DFT results

Task: estimate the HSE result for TlGeSbO6 (space group P-31c, No. 163).
Answer: calculated band gap 2.25 eV

Q: What does r2SCAN+U+rVV10 give for CsSrMnCl6 (space group C2, No. 5)?
A: The minimum Mn–Cl interatomic distance is 2.31 Å, the minimum Sr–Cl interatomic distance is 2.81 Å and the minimum Cs–Cl interatomic distance is 3.40 Å.

Q: What does r2SCAN+rVV10 give for K2MnNp2Se6 (space group C2/m, No. 12)?
A: The electron DOS effective mass is 18 m_0, the CB effective density of states at 300 K is 2e+21 cm^-3, the energy offset of the next same-spin conduction band is 0.01 eV, the effective hole mass is 14 m_0, the hole density-of-states effective mass is 11 m_0 and the Nv at 300 K is 8.7e+20 cm^-3.

Q: What does r²SCAN give for ZrZn11Al (space group C2/m, No. 12)?
A: The σ_abs/V for a small spherical nanoparticle in water at λ = 400–700 nm is 7.0 μm²/μm³ and the σ_abs/V for a small spherical nanoparticle in water at λ = 700–1350 nm is 3.6 μm²/μm³.

Q: What does HSE give for CaMnCoP2 (space group I-4m2, No. 119)?
A: The calculated spin-resolved band gap (one channel) is 0.74 eV.

Task: estimate the r²SCAN result for TiRh4Zn2Si (space group P4/mmm).
Answer: elastic modulus c11 341 GPa, elastic modulus c12 145 GPa, elastic modulus c13 188 GPa, elastic modulus c33 282 GPa, elastic modulus c44 97.6 GPa and elastic modulus c66 101 GPa

Task: estimate the r²SCAN result for ordered Zr3In0.5Ga0.5 (space group Pm-3, No. 200).
Answer: unscreened plasma energy of the conduction electrons 3.58 eV, energy of the lowest plasmon mode 15.82 eV, negative of the ratio of the real to the imaginary part of the permittivity at 633 nm 0.30, solar absorptivity of the opaque material 34 %, daylight transmission at 10 nm thickness 22 % and average interband ε₂ between 800 and 2500 nm 60

Task: estimate the r²SCAN result for Mg3AsN (space group R-3c, No. 167).
Answer: principal EFG component Vzz at the Mg site -4.49 ×10²¹ V/m², (Vxx − Vyy)/Vzz at the Mg site 0.06, Mg NQCC (absolute value) 21.6 MHz, highest nuclear quadrupole resonance frequency of magnesium 6.48 MHz, principal EFG component Vzz at the As site 0.37 ×10²¹ V/m² and (Vxx − Vyy)/Vzz at the As site 0.00

Task: estimate the r²SCAN result for dugganite-type Pb3Zn3V2TeO14.
Answer: principal EFG component Vzz at the Pb site -34.8 ×10²¹ V/m², (Vxx − Vyy)/Vzz at the Pb site 0.33, principal EFG component Vzz at the Zn site -4.89 ×10²¹ V/m², (Vxx − Vyy)/Vzz at the Zn site 0.95, Zn NQCC (absolute value) 14.4 MHz and highest nuclear quadrupole resonance frequency of zinc 3.85 MHz

Task: estimate the r²SCAN result for SrMnSi (space group P4/nmm, No. 129).
Answer: calculated band gap 0.00 eV

Q: What does r²SCAN give for Sr2Cu3ZnAs4 (space group P-4m2, No. 115)?
A: The minimum Cu–As interatomic distance is 2.46 Å, the minimum Zn–As interatomic distance is 2.58 Å and the minimum Sr–As interatomic distance is 3.29 Å.

Task: estimate the r²SCAN result for pyrite-type ruthenium oxide.
Answer: B 264 GPa
In the lab, it shows a bulk modulus of 399 GPa (cubic Pa-3).

Q: What does r²SCAN give for SrGaAl3 (space group I4mm, No. 107)?
A: The ρλ along the worst axis is 47.5 ×10⁻¹⁶ Ω m².

Task: estimate the r2SCAN+rVV10 result for RbLaTiSe4 (space group P2_1/m, No. 11).
Answer: number of electrons in occupied 4p states per Rb atom 6.0, band center ε_4p − E_VBM of occupied Rb states -10.21 eV, number of electrons in occupied 5d states per La atom 1.8, number of electrons in occupied 4f states per La atom 0.2, band center ε_4f − E_VBM of occupied La states -1.19 eV and number of electrons in occupied 3d states per Ti atom 2.7

Task: estimate the r²SCAN result for Pt5AgSi (space group P4/mmm) (remark: metallic, and in good metals electrons carry most of the heat).
Answer: Wiedemann–Franz electronic thermal conductivity at 300 K 55 W/m-K, K/G 3.54, longitudinal sound velocity vL 4.22 km/s, vt 1.91 km/s, average acoustic velocity 2.15 km/s, Debye temperature TD 257 K and minimum lattice thermal conductivity 0.72 W/m-K

Task: estimate the r²SCAN result for Sc8Ge3Te4Se (space group R-3m, No. 166).
Answer: intraband plasma frequency 3.09 eV, RMS Fermi velocity 5.12 ×10⁵ m/s, ρ0λ product 27.1 ×10⁻¹⁶ Ω m², ωp,min 2.70 eV, highest plasma frequency ωp in any direction 3.26 eV and resistivity × MFP along the best axis 25.0 ×10⁻¹⁶ Ω m²

Q: What does r²SCAN give for K2CdCr2O8·2H2O (space group P-1, No. 2)?
A: The number of electrons in occupied 2p states per O atom is 4.8, the band center ε_2p − E_VBM of occupied O states is -2.18 eV, the number of electrons in occupied 1s states per H atom is 0.3 and the band center ε_1s − E_VBM of occupied H states is -7.01 eV.

Q: What does r2SCAN+rVV10 give for YAgBr4 (space group C2/m)?
A: The energy above hull (E_hull) is 24 meV atom⁻¹, the E_coh per atom is 3.78 eV per atom and the D_calc is 4.73 g/cm3.

Q: What does r2SCAN+rVV10 give for C2H20GaNO14S2 (space group P21)?
A: The calculated smallest direct gap is 5.59 eV.

Q: What does r2SCAN+U give for Ac2ZnFeO6 (space group C2/m, No. 12)?
A: The D(EF) is 0.12 per eV per atom.

Q: What does r²SCAN give for NbPtZn (space group P6_3/mmc, No. 194)?
A: The spectral width of the indefinite-permittivity range is 0.00 eV and the average interband ε₂ between 800 and 2500 nm is 33.

Task: estimate the r²SCAN result for MoIr5Ga4 (space group P4/mmm, No. 123).
Answer: Fermi-level DOS projected onto Mo 4d orbitals (per eV per Mo atom) 0.71, Fermi-level DOS projected onto Ir 5d orbitals (per eV per Ir atom) 0.36, Fermi-level DOS projected onto Ga 4s orbitals (per eV per Ga atom) 0.042 and Fermi-level DOS projected onto Ga 4p orbitals (per eV per Ga atom) 0.096

Q: What does r2SCAN+rVV10 give for BaSnAs (space group P4/nmm)?
A: The elastic modulus c11 is 53.2 GPa, the elastic modulus c12 is 42.5 GPa, the elastic modulus c13 is 7.3 GPa, the elastic modulus c33 is 111 GPa, the elastic modulus c44 is 1.6 GPa and the elastic modulus c66 is 39.3 GPa.

Q: What does r2SCAN+rVV10 give for BaAlBi2 (space group Cmcm, No. 63)?
A: The perceptual lightness L* is 75, the CIE 1976 a* coordinate is 0.00, the CIELAB b* is -1 and the CIELAB chroma is 1.